DFT results

When KTlMg2F6 (space group P4/mmm) is calculated with r²SCAN+SOC, the valence-band spin splitting is 0.00 meV, the valence-band spin-splitting coefficient α is 0.00 eV Å, the spin splitting of the conduction band is 0.00 meV and the CB spin-splitting coefficient α is 0.00 eV Å.